Relaxed structures from a DFT study of these cases:
- an O vacancy with added S near the interface of Al2O3 on GaN(0001)
- an O vacancy near the interface of Al2O3 on GaN(0001)

They can include metastable forms and reference structures, such as a clean host or a free molecule. Learned potentials proposed many of the starting structures, and made any amorphous part.

A periodic cell (Al52Ga75H4N75O78S, charge +3, net moment 1 μB), relaxed in r2SCAN:
285
Lattice="11.4785 0 0 -0.4415 11.47 0 -0.3313 -0.3754 23.6772" pbc="T T T"
N 7.856 5.499 0.041
N 0.794 10.093 0.041
N 8.73 2.464 0.112
N 2.519 4.008 0.079
N 10.947 4.79 0.12
N 6.531 0.177 0.234
N 0.328 1.693 0.188
N 4.75 6.266 0.159
N 1.679 7.064 0.248
N 6.958 8.559 0.159
N 3.901 9.367 0.191
N 10.04 7.839 0.293
N 9.151 10.899 0.285
Ga 5.148 1.49 0.665
Ga 2.149 2.198 0.691
Ga 7.344 3.743 0.668
Ga 4.304 4.473 0.737
Ga 2.538 10.631 0.737
Ga 8.291 0.738 0.843
Ga 10.465 3.014 0.758
Ga 1.216 5.246 0.789
Ga 9.569 6.012 0.791
Ga 6.549 6.755 0.766
Ga 3.476 7.574 0.804
Ga 0.337 8.363 0.823
Ga 5.661 9.834 0.822
Ga 10.961 11.342 0.791
Ga 8.68 9.094 0.876
N 5.171 1.44 2.665
N 2.098 2.197 2.669
N 10.486 2.969 2.717
N 7.382 3.728 2.676
N 4.295 4.488 2.707
N 1.214 5.26 2.737
N 9.596 6.014 2.747
N 6.518 6.785 2.731
N 3.425 7.559 2.749
N 2.529 10.62 2.708
N 10.94 11.375 2.739
N 8.272 0.692 2.776
N 0.341 8.329 2.764
N 8.709 9.093 2.805
N 5.635 9.855 2.763
Ga 3.42 0.932 3.338
Ga 5.63 3.209 3.33
Ga 2.537 3.967 3.348
Ga 6.495 0.183 3.367
Ga 0.34 1.694 3.355
Ga 8.714 2.48 3.37
Ga 10.926 4.744 3.374
Ga 7.83 5.493 3.358
Ga 4.752 6.266 3.351
Ga 1.66 7.038 3.382
Ga 10.043 7.799 3.378
Ga 6.946 8.565 3.401
Ga 3.858 9.352 3.366
Ga 0.783 10.109 3.391
Ga 9.166 10.883 3.395
N 6.492 0.178 5.317
N 3.402 0.931 5.3
N 0.322 1.688 5.315
N 8.711 2.463 5.329
N 5.621 3.216 5.293
N 2.519 3.972 5.308
N 10.909 4.741 5.326
N 7.821 5.509 5.312
N 4.735 6.282 5.306
N 1.634 7.035 5.331
N 10.027 7.801 5.329
N 6.938 8.583 5.344
N 3.842 9.352 5.321
N 0.757 10.104 5.334
N 9.155 10.878 5.346
Ga 4.288 4.492 5.923
Ga 3.402 7.561 5.939
Ga 11.359 -0.087 5.99
Ga 8.255 0.677 5.973
Ga 5.159 1.443 5.955
Ga 2.076 2.195 5.973
Ga 10.478 2.959 5.977
Ga 7.377 3.734 5.962
Ga 1.191 5.246 5.963
Ga 9.58 6.02 5.965
Ga 6.503 6.793 5.951
Ga 0.305 8.322 5.966
Ga 8.713 9.09 5.977
Ga 5.609 9.87 5.961
Ga 2.513 10.627 5.967
N -0.111 -0.111 7.941
N 8.251 0.655 7.927
N 5.146 1.438 7.902
N 2.068 2.185 7.933
N 10.483 2.937 7.933
N 7.381 3.728 7.914
N 4.289 4.496 7.867
N 1.174 5.226 7.92
N 9.57 6.008 7.914
N 6.508 6.807 7.894
N 3.385 7.559 7.887
N 0.292 8.311 7.908
N 8.721 9.081 7.923
N 5.602 9.878 7.909
N 2.495 10.622 7.914
Ga 5.606 3.215 8.523
Ga 2.542 3.968 8.53
Ga 4.74 6.285 8.474
Ga 1.606 7.027 8.503
Ga 6.942 8.605 8.535
Ga 3.832 9.355 8.511
Ga 6.474 0.192 8.594
Ga 3.398 0.916 8.588
Ga 0.314 1.651 8.62
Ga 8.711 2.433 8.551
Ga 10.869 4.731 8.579
Ga 7.809 5.52 8.572
Ga 10.024 7.776 8.586
Ga 0.754 10.065 8.609
Ga 9.16 10.864 8.588
N 4.733 6.318 10.404
N 1.583 6.994 10.443
N 3.814 9.368 10.449
N 3.368 0.911 10.546
N 8.713 2.429 10.485
N 5.597 3.236 10.459
N 2.573 3.972 10.485
N 7.761 5.531 10.534
N 10.012 7.744 10.531
N 6.936 8.657 10.465
N 9.175 10.871 10.527
N 6.426 0.246 10.557
N 0.306 1.613 10.601
N 10.83 4.728 10.552
N 0.767 9.996 10.568
Ga 3.363 7.542 10.918
Ga 7.374 3.707 11.044
Ga 1.177 5.2 10.99
Ga 10.452 2.913 11.146
Ga 4.341 4.557 11.075
Ga 6.452 6.868 11.109
Ga 8.723 9.101 11.112
Ga 5.577 9.904 11.104
Ga 8.242 0.656 11.207
Ga 5.072 1.533 11.222
Ga 2.073 2.204 11.157
Ga 0.283 8.214 11.242
Ga 2.495 10.594 11.213
Ga 9.493 6.015 11.289
Ga -0.551 11.253 11.297
H 8.294 0.57 12.738
O 1.143 5.024 12.826
O 7.357 3.303 12.864
O 4.913 4.845 12.866
O 6.501 7.404 12.873
O 9.014 8.946 12.932
O 5.244 9.968 12.918
O 4.619 2.116 13.036
O 1.842 2.429 12.98
O 10.44 2.997 13.077
O 8.989 6.114 13.14
O 0.128 7.797 13.131
S 3.193 7.885 13.098
O -0.283 10.679 13.078
O 2.537 10.846 13.086
Al 5.72 3.365 13.722
Al 8.103 7.644 13.687
Al 0.58 3.564 13.784
Al 8.797 2.902 13.885
Al 0.845 6.371 13.925
Al 5.364 8.423 13.972
Al 4.108 10.927 14.045
Al 10.528 9.164 14.077
Al 4.123 5.666 14.237
Al 3.018 2.373 14.34
Al 1.096 11.094 14.271
O 8.7 1.347 14.758
O -0.257 5.224 14.831
O 2.445 6.142 14.801
Al 9.36 5.741 14.926
O 6.979 8.614 14.901
O 5.62 0.522 14.962
O 4.148 3.921 14.984
O 3.194 0.73 15.147
O 5.088 6.841 15.112
O 9.64 7.631 15.103
O 4.355 9.496 15.111
O 0.48 0.768 15.174
O 6.631 3.013 15.245
O 8.974 4.028 15.174
O 0.707 9.577 15.197
O 9.454 10.258 15.218
O 1.514 3.108 15.286
Al 10.198 0.512 15.38
Al 7.086 1.191 15.599
O 7.54 5.957 15.653
Al 7.99 9.65 15.972
Al 6.533 7.315 16.212
Al 7.478 4.24 16.302
Al 4.581 0.872 16.494
Al 0.723 2.026 16.596
Al -0.122 5.133 16.64
Al 2.432 6.547 16.555
O 7.285 11.105 16.575
O 10.401 1.524 16.804
Al 4.37 4.031 16.776
O 0.731 6.628 16.841
O 2.621 8.258 16.841
Al 4.101 9.205 16.783
O 9.746 5.832 16.947
Al 0.964 9.061 16.869
Al 9.63 7.616 17.048
O 7.979 8.276 17.112
O 6.203 1.47 17.206
O 3.859 2.41 17.211
O 5.947 4.584 17.396
O 3.226 5.259 17.447
O 5.346 8.054 17.403
O 10.748 8.94 17.425
O 0.14 3.625 17.472
O 4.018 10.824 17.509
O 8.529 3.832 17.769
Al 9.569 2.459 18.011
Al 7.172 0.379 18.093
O 1.597 1.421 18.091
O 1.552 9.858 18.449
Al 9.076 5.367 18.702
O 8.531 1.195 18.75
Al 3.273 2.316 18.897
O 9.706 7.218 18.992
Al 5.08 7.691 19.118
Al 10.297 9.359 19.105
Al 1.563 -0.009 19.184
Al 5.9 4.653 19.232
O 5.939 10.82 19.28
O -0.605 11.07 19.278
Al 0.338 3.503 19.363
O 2.159 3.687 19.366
O 10.728 4.976 19.435
Al 2.928 5.339 19.402
O 1.673 6.667 19.439
O 3.757 8.852 19.42
O 8.71 10.146 19.391
Al 4.127 10.699 19.403
O 10.599 2.229 19.464
O 4.649 6.026 19.467
O 3.406 0.629 19.62
O 4.803 3.273 19.644
Al 1.945 8.474 19.643
Al 9.896 0.538 19.691
O 7.551 5.217 19.713
Al -0.195 6.688 19.82
Al 7.138 9.702 19.884
O 6.521 8.11 19.96
O 0.111 8.529 20.077
O 1.586 -0.275 21.132
O 6.725 2.08 21.345
O 0.538 3.632 21.307
O 3.031 5.157 21.317
O 3.99 10.641 21.344
O 9.347 0.658 21.42
Al 5.228 2.934 21.52
O 5.808 4.766 21.518
O 2.042 8.658 21.468
O 3.418 2.299 21.583
O 8.962 3.861 21.582
Al 7.608 5.138 21.637
O 10.784 6.328 21.558
Al 3.163 0.476 21.668
O 8.022 6.925 21.742
O 4.832 7.657 21.743
O 7.249 9.774 21.656
O 10.038 9.276 21.759
Al 0.479 9.602 21.758
Al 8.342 2.142 21.892
Al 2.235 3.647 21.853
Al 10.61 4.524 21.902
Al 6.638 8.082 21.89
Al 4.483 5.905 21.961
Al 3.665 9.016 22.008
Al 9.631 7.538 22.137
Al 8.776 10.496 22.136
H -0.026 1.296 22.843
H 6.233 -0.227 22.889
H 1.345 6.714 22.904
N 3.085 0.514 23.656
N 5.259 2.868 23.655

A periodic cell (Al52Ga75H4N75O78S, charge +4), relaxed in r2SCAN:
285
Lattice="11.4785 0 0 -0.4415 11.47 0 -0.3313 -0.3754 23.6772" pbc="T T T"
N 8.722 2.464 0.127
N 2.514 4.019 0.084
N 10.932 4.803 0.109
N 7.841 5.504 0.054
N 0.784 10.097 0.056
N 6.52 0.178 0.238
N 0.321 1.699 0.193
N 4.736 6.276 0.164
N 6.945 8.562 0.159
N 3.881 9.363 0.188
N 1.664 7.071 0.258
N 10.024 7.845 0.32
N 9.138 10.902 0.306
Ga 5.14 1.492 0.677
Ga 2.14 2.21 0.697
Ga 7.338 3.746 0.685
Ga 4.293 4.481 0.748
Ga 10.461 3.027 0.757
Ga 1.2 5.251 0.79
Ga 9.561 6.013 0.803
Ga 6.534 6.76 0.776
Ga 3.459 7.574 0.818
Ga 0.325 8.365 0.84
Ga 5.644 9.834 0.821
Ga 2.528 10.633 0.751
Ga 10.953 11.351 0.802
Ga 8.279 0.741 0.857
Ga 8.662 9.098 0.894
N 5.168 1.444 2.67
N 2.095 2.205 2.673
N 10.487 2.977 2.718
N 7.379 3.733 2.685
N 4.292 4.494 2.715
N 1.209 5.265 2.742
N 6.512 6.787 2.737
N 2.526 10.62 2.716
N 10.94 11.377 2.745
N 8.27 0.694 2.786
N 9.593 6.016 2.758
N 3.42 7.559 2.759
N 0.337 8.329 2.778
N 8.703 9.092 2.817
N 5.63 9.852 2.762
Ga 3.416 0.935 3.337
Ga 5.626 3.215 3.336
Ga 6.492 0.181 3.365
Ga 0.339 1.699 3.356
Ga 8.717 2.486 3.369
Ga 2.534 3.975 3.356
Ga 10.926 4.748 3.386
Ga 7.827 5.499 3.368
Ga 4.749 6.27 3.364
Ga 1.657 7.039 3.397
Ga 10.041 7.8 3.392
Ga 6.941 8.563 3.408
Ga 3.854 9.35 3.374
Ga 0.78 10.109 3.401
Ga 9.168 10.882 3.398
N 6.497 0.174 5.311
N 3.401 0.932 5.294
N 0.326 1.688 5.313
N 8.721 2.47 5.324
N 5.621 3.223 5.299
N 2.522 3.98 5.317
N 10.916 4.747 5.34
N 7.823 5.516 5.321
N 4.738 6.285 5.32
N 1.641 7.037 5.349
N 10.035 7.801 5.343
N 6.946 8.574 5.349
N 3.845 9.348 5.326
N 0.76 10.1 5.341
N 9.168 10.869 5.344
Ga 8.271 0.677 5.942
Ga 5.16 1.444 5.936
Ga 4.29 4.501 5.938
Ga 11.367 -0.086 5.993
Ga 2.079 2.2 5.966
Ga 10.489 2.963 5.977
Ga 7.383 3.739 5.955
Ga 1.197 5.252 5.984
Ga 9.582 6.023 5.978
Ga 6.502 6.792 5.97
Ga 3.407 7.561 5.961
Ga 0.311 8.321 5.984
Ga 8.717 9.086 5.985
Ga 5.616 9.861 5.951
Ga 2.515 10.628 5.963
N -0.093 -0.109 7.945
N 8.287 0.651 7.883
N 5.155 1.432 7.88
N 2.077 2.191 7.921
N 10.506 2.94 7.933
N 7.396 3.733 7.906
N 4.295 4.505 7.89
N 1.188 5.234 7.949
N 9.573 6.012 7.929
N 6.507 6.801 7.921
N 3.401 7.561 7.915
N 0.306 8.306 7.931
N 8.732 9.073 7.936
N 5.624 9.859 7.891
N 2.5 10.623 7.906
Ga 6.514 0.182 8.507
Ga 8.726 2.426 8.509
Ga 5.621 3.21 8.488
Ga 2.548 3.959 8.542
Ga 4.744 6.29 8.523
Ga 1.626 7.034 8.539
Ga 6.955 8.593 8.548
Ga 3.848 9.372 8.499
Ga 3.397 0.919 8.562
Ga 0.338 1.652 8.621
Ga 10.875 4.736 8.583
Ga 7.814 5.522 8.586
Ga 10.036 7.775 8.607
Ga 0.767 10.064 8.615
Ga 9.178 10.861 8.576
N 6.508 0.224 10.435
N 8.728 2.413 10.434
N 5.623 3.212 10.422
N 3.841 9.412 10.426
N 3.375 0.924 10.518
N 2.587 3.949 10.509
N 4.731 6.318 10.494
N 1.625 7.003 10.496
N 6.951 8.638 10.498
N 9.203 10.862 10.517
N 0.339 1.617 10.617
N 10.834 4.731 10.557
N 7.756 5.531 10.563
N 10.026 7.741 10.562
N 0.781 9.995 10.581
Ga 7.4 3.686 10.998
Ga 4.364 4.513 11.039
Ga 1.2 5.198 10.991
Ga 3.393 7.623 10.952
Ga 5.607 9.939 11.029
Ga 5.153 1.447 11.058
Ga 10.449 2.9 11.086
Ga 8.744 9.104 11.12
Ga 8.272 0.649 11.172
Ga 2.098 2.197 11.222
Ga 6.46 6.876 11.171
Ga 2.506 10.619 11.192
Ga 9.493 6.013 11.31
Ga 0.303 8.211 11.266
Ga -0.534 11.257 11.289
H 8.298 0.538 12.704
O 7.413 3.187 12.803
O 1.072 4.93 12.795
O 4.964 1.605 12.931
O 4.979 4.52 12.883
O 5.3 10.191 12.852
O 10.362 2.877 13.025
O 6.433 7.449 12.984
O 8.986 8.977 12.96
O 1.81 2.417 13.092
O -0.287 10.715 13.095
O 2.543 10.925 13.069
O 8.909 6.125 13.16
O 0.151 7.799 13.167
S 3.245 8.014 13.163
O 2.779 6.415 13.469
Al 5.816 3.041 13.58
Al 0.395 3.563 13.698
Al 8.111 7.657 13.733
Al 4.608 -0.144 13.851
Al 8.783 2.883 13.876
Al 0.87 6.319 13.924
Al 5.434 8.749 13.887
Al 4.086 5.357 14.125
Al 10.544 9.187 14.06
Al 1.113 11.15 14.254
O 11.061 5.072 14.579
Al 2.645 2.453 14.662
O 8.656 1.365 14.8
Al 9.405 5.719 14.942
O 3.776 3.818 15.018
O 6.936 8.628 15.007
O 5.612 0.544 15.115
O 8.804 4.057 15.141
O 9.581 7.654 15.089
O 4.409 9.601 15.08
O 0.481 0.816 15.226
O 3.145 0.83 15.181
O 6.477 3.04 15.241
O 0.744 9.66 15.201
O 9.486 10.294 15.247
Al 10.188 0.556 15.378
O 1.156 3.252 15.381
O 4.466 6.347 15.5
Al 7.076 1.228 15.697
O 1.389 6.179 15.708
O 7.523 6.034 15.87
Al 8.028 9.72 16.007
Al 7.386 4.266 16.319
Al 0.206 4.898 16.301
Al 2.947 6.572 16.432
Al 6.7 7.461 16.44
Al 4.563 0.918 16.554
O 7.293 11.143 16.642
Al 0.599 2.014 16.74
Al 4.114 9.281 16.734
O 10.319 1.553 16.832
Al 4.324 4.074 16.768
O 10.178 5.839 16.774
O 2.625 8.262 16.841
Al 1.058 9.215 16.855
Al 9.701 7.535 17.017
O 8.095 8.374 17.178
O 6.208 1.529 17.294
O 3.827 2.443 17.253
O 5.908 4.532 17.441
O 5.329 8.077 17.41
O -0.583 8.79 17.416
O 3.15 5.212 17.55
O 3.996 10.852 17.538
O 0.158 3.653 17.575
O 8.565 3.919 17.739
O 1.578 1.417 18.116
Al 9.529 2.502 18.067
Al 7.152 0.408 18.165
O 1.561 9.901 18.469
O 8.504 1.238 18.816
Al 9.07 5.32 18.793
O 9.663 7.085 18.902
Al 3.308 2.349 18.968
Al 10.34 9.417 19.028
Al 1.573 0.024 19.227
Al 5.043 7.7 19.164
O -0.605 11.106 19.215
Al 5.864 4.643 19.273
O 1.57 6.663 19.339
O 5.928 10.797 19.303
Al 0.328 3.501 19.431
Al 2.872 5.347 19.408
O 3.715 8.845 19.431
O 8.73 10.14 19.358
Al 4.106 10.694 19.436
O 10.591 2.222 19.484
O 2.15 3.666 19.462
O 4.615 6.032 19.476
O 3.396 0.642 19.645
O 10.661 4.92 19.604
Al 1.892 8.468 19.632
Al 9.89 0.546 19.709
O 4.801 3.255 19.697
O 7.522 5.183 19.747
Al -0.256 6.678 19.835
O 6.525 8.099 19.937
Al 7.161 9.687 19.877
O 0.046 8.526 20.044
O 1.558 -0.272 21.14
O 2.977 5.208 21.323
O 9.344 0.649 21.432
O 6.709 2.055 21.371
O 0.518 3.602 21.355
O 3.953 10.631 21.354
O 5.776 4.769 21.536
O 1.995 8.642 21.451
O 3.408 2.301 21.61
Al 5.223 2.924 21.573
O 8.93 3.854 21.604
O 10.778 6.37 21.584
O 7.264 9.76 21.644
Al 3.144 0.481 21.699
Al 7.581 5.133 21.677
O 8.014 6.925 21.744
O 4.819 7.666 21.722
O 10.035 9.286 21.788
Al 0.45 9.606 21.788
Al 8.328 2.136 21.913
Al 2.223 3.658 21.852
Al 10.585 4.539 21.871
Al 6.63 8.081 21.897
Al 4.454 5.914 21.97
Al 3.625 9.004 22.008
Al 9.613 7.554 22.174
Al 8.77 10.497 22.164
H -0.031 1.307 22.848
H 6.225 -0.217 22.893
H 1.327 6.72 22.914
N 3.073 0.515 23.67
N 5.251 2.871 23.67

A periodic cell (Al52Ga75H4N75O78S, charge +2), relaxed in r2SCAN:
285
Lattice="11.4785 0 0 -0.4415 11.47 0 -0.3313 -0.3754 23.6772" pbc="T T T"
N 7.844 5.504 0.049
N 8.727 2.461 0.129
N 2.516 4.019 0.094
N 10.937 4.8 0.125
N 0.787 10.098 0.059
N 6.524 0.177 0.241
N 0.325 1.698 0.2
N 4.736 6.277 0.168
N 6.945 8.562 0.157
N 3.882 9.363 0.193
N 1.666 7.07 0.263
N 10.028 7.844 0.319
N 9.143 10.899 0.309
Ga 5.148 1.491 0.689
Ga 2.144 2.209 0.715
Ga 7.345 3.743 0.697
Ga 10.464 3.021 0.776
Ga 4.3 4.478 0.762
Ga 1.206 5.25 0.812
Ga 9.562 6.01 0.817
Ga 6.538 6.757 0.785
Ga 3.461 7.572 0.833
Ga 5.648 9.833 0.833
Ga 2.533 10.633 0.767
Ga 10.956 11.351 0.816
Ga 8.283 0.738 0.869
Ga 0.329 8.363 0.853
Ga 8.665 9.093 0.904
N 5.17 1.447 2.673
N 2.096 2.207 2.681
N 10.486 2.977 2.727
N 7.379 3.734 2.688
N 4.293 4.495 2.722
N 6.511 6.789 2.74
N 2.526 10.623 2.722
N 8.271 0.695 2.792
N 1.209 5.267 2.754
N 9.591 6.017 2.763
N 3.419 7.562 2.767
N 0.336 8.332 2.784
N 8.702 9.092 2.82
N 5.629 9.854 2.768
N 10.939 11.379 2.751
Ga 3.415 0.94 3.342
Ga 5.623 3.22 3.341
Ga 6.489 0.185 3.368
Ga 0.336 1.702 3.361
Ga 8.711 2.49 3.374
Ga 2.533 3.981 3.362
Ga 10.922 4.753 3.391
Ga 7.821 5.503 3.372
Ga 4.746 6.275 3.369
Ga 1.655 7.045 3.404
Ga 10.037 7.804 3.397
Ga 6.937 8.567 3.412
Ga 3.852 9.355 3.379
Ga 0.777 10.114 3.406
Ga 9.164 10.884 3.402
N 6.498 0.174 5.317
N 3.403 0.932 5.301
N 0.327 1.688 5.319
N 8.72 2.47 5.331
N 5.623 3.223 5.306
N 2.524 3.981 5.325
N 10.917 4.747 5.347
N 7.824 5.516 5.327
N 4.739 6.285 5.327
N 10.035 7.801 5.348
N 3.846 9.348 5.333
N 0.761 10.101 5.347
N 9.168 10.868 5.349
N 1.642 7.037 5.356
N 6.947 8.575 5.355
Ga 8.274 0.673 5.937
Ga 5.165 1.441 5.933
Ga 4.294 4.497 5.933
Ga 5.62 9.858 5.946
Ga 11.37 -0.09 5.986
Ga 2.083 2.197 5.96
Ga 10.491 2.959 5.971
Ga 7.388 3.736 5.952
Ga 1.2 5.249 5.978
Ga 9.585 6.02 5.972
Ga 6.506 6.789 5.964
Ga 3.411 7.559 5.956
Ga 0.315 8.318 5.978
Ga 8.721 9.083 5.979
Ga 2.519 10.626 5.958
N -0.096 -0.109 7.948
N 8.284 0.653 7.886
N 5.154 1.434 7.886
N 2.075 2.192 7.925
N 10.503 2.941 7.937
N 7.394 3.735 7.913
N 4.293 4.506 7.895
N 9.573 6.013 7.933
N 6.505 6.802 7.925
N 3.4 7.562 7.922
N 0.304 8.307 7.934
N 8.729 9.075 7.94
N 5.623 9.861 7.896
N 2.5 10.624 7.909
N 1.187 5.235 7.954
Ga 6.511 0.185 8.497
Ga 8.721 2.429 8.498
Ga 5.617 3.213 8.479
Ga 2.543 3.962 8.53
Ga 4.741 6.293 8.51
Ga 1.622 7.038 8.526
Ga 6.951 8.597 8.536
Ga 3.845 9.377 8.489
Ga 3.393 0.923 8.551
Ga 0.334 1.655 8.605
Ga 10.872 4.739 8.57
Ga 7.811 5.526 8.572
Ga 10.032 7.779 8.592
Ga 0.764 10.068 8.601
Ga 9.173 10.865 8.563
N 6.506 0.225 10.436
N 8.725 2.415 10.432
N 5.621 3.214 10.426
N 3.839 9.413 10.429
N 3.374 0.926 10.52
N 2.584 3.95 10.508
N 4.73 6.316 10.494
N 1.622 7.004 10.495
N 6.948 8.639 10.499
N 9.198 10.864 10.516
N 0.337 1.617 10.617
N 10.833 4.731 10.559
N 7.755 5.534 10.563
N 10.024 7.742 10.561
N 0.779 9.998 10.581
Ga 3.392 7.62 10.934
Ga 5.153 1.446 11.044
Ga 7.401 3.688 10.983
Ga 4.361 4.513 11.027
Ga 1.199 5.199 10.979
Ga 5.606 9.938 11.018
Ga 10.448 2.899 11.07
Ga 8.743 9.103 11.105
Ga 8.272 0.648 11.162
Ga 2.096 2.197 11.207
Ga 6.459 6.876 11.157
Ga 0.302 8.212 11.249
Ga 2.506 10.62 11.181
Ga 9.493 6.013 11.293
Ga -0.536 11.256 11.272
H 8.29 0.554 12.698
O 7.416 3.199 12.801
O 1.078 4.935 12.792
O 4.973 1.602 12.931
O 4.971 4.517 12.889
O 5.3 10.191 12.853
O 10.364 2.874 13.025
O 6.425 7.443 12.983
O 8.98 8.977 12.956
O 1.814 2.422 13.089
O -0.293 10.71 13.092
O 2.543 10.935 13.072
O 8.905 6.124 13.16
O 0.149 7.801 13.17
S 3.245 8.018 13.15
O 2.779 6.424 13.486
Al 5.822 3.044 13.568
Al 0.398 3.565 13.684
Al 8.104 7.655 13.721
Al 4.616 -0.133 13.831
Al 8.785 2.883 13.867
Al 0.869 6.321 13.919
Al 5.426 8.744 13.882
Al 10.536 9.182 14.044
Al 4.088 5.362 14.128
Al 1.106 11.146 14.242
O 11.058 5.072 14.571
Al 2.643 2.462 14.658
O 8.65 1.367 14.799
Al 9.402 5.719 14.933
O 3.766 3.829 15.033
O 6.933 8.623 15.002
O 5.606 0.534 15.117
O 8.801 4.055 15.138
O 9.576 7.654 15.087
O 4.414 9.586 15.089
O 0.475 0.817 15.209
O 3.142 0.85 15.194
O 6.469 3.038 15.238
O 0.748 9.666 15.205
O 9.481 10.291 15.241
Al 10.183 0.553 15.365
O 1.149 3.253 15.376
O 4.473 6.355 15.501
Al 7.069 1.225 15.693
O 1.386 6.172 15.709
O 7.516 6.028 15.874
Al 8.025 9.713 16.001
Al 7.384 4.261 16.32
Al 0.2 4.888 16.292
Al 2.946 6.57 16.427
Al 6.69 7.457 16.435
Al 4.553 0.916 16.554
O 7.29 11.136 16.636
Al 0.597 2.001 16.729
Al 4.113 9.275 16.74
O 10.317 1.539 16.825
Al 4.325 4.069 16.78
O 10.177 5.838 16.764
O 2.62 8.258 16.84
Al 1.055 9.217 16.857
Al 9.698 7.533 17.012
O 8.09 8.368 17.171
O 6.208 1.524 17.291
O 3.832 2.441 17.272
O 5.328 8.075 17.415
O -0.588 8.792 17.413
O 5.911 4.524 17.451
O 3.152 5.214 17.547
O 3.994 10.85 17.538
O 0.139 3.636 17.562
O 8.568 3.916 17.736
O 1.565 1.394 18.096
Al 9.547 2.505 18.059
Al 7.158 0.405 18.162
O 1.558 9.898 18.469
O 8.513 1.239 18.803
Al 9.07 5.318 18.794
O 9.659 7.088 18.895
Al 3.332 2.355 18.995
Al 10.335 9.407 19.035
Al 1.572 0.022 19.227
Al 5.042 7.7 19.173
O -0.607 11.096 19.226
Al 5.87 4.645 19.294
O 1.578 6.659 19.341
O 8.723 10.138 19.337
O 5.929 10.799 19.301
Al 0.33 3.505 19.43
O 2.149 3.664 19.434
Al 2.877 5.343 19.411
O 3.713 8.846 19.417
Al 4.104 10.694 19.439
O 10.6 2.219 19.483
O 4.617 6.03 19.465
O 3.395 0.641 19.637
O 10.674 4.926 19.565
Al 1.89 8.466 19.635
Al 9.89 0.545 19.709
O 4.808 3.257 19.707
O 7.531 5.182 19.75
Al -0.256 6.671 19.832
O 6.527 8.101 19.935
Al 7.161 9.687 19.88
O 0.048 8.512 20.034
O 1.561 -0.27 21.139
O 0.526 3.621 21.347
O 2.987 5.198 21.318
O 3.949 10.628 21.348
O 9.341 0.644 21.426
O 6.722 2.071 21.357
O 1.996 8.647 21.448
O 5.78 4.779 21.527
O 3.401 2.302 21.596
Al 5.233 2.926 21.606
O 8.945 3.855 21.602
O 10.771 6.359 21.574
O 7.27 9.761 21.641
Al 3.142 0.481 21.721
Al 7.59 5.134 21.7
O 8.019 6.931 21.737
O 4.815 7.666 21.709
O 10.038 9.286 21.773
Al 0.455 9.613 21.808
Al 8.334 2.138 21.928
Al 2.225 3.66 21.883
Al 10.592 4.534 21.914
Al 6.633 8.083 21.913
Al 4.454 5.914 21.989
Al 3.624 9.004 22.026
Al 9.617 7.551 22.181
Al 8.775 10.497 22.176
H 6.232 -0.22 22.897
H -0.028 1.306 22.856
H 1.329 6.717 22.92
N 3.076 0.517 23.672
N 5.253 2.873 23.665
